{"formula": "ordered Mg0.5Cd0.5Te", "sg": "Cm, No. 8", "xc": "sX-LDA", "theoretical band gap [eV]": 1.9}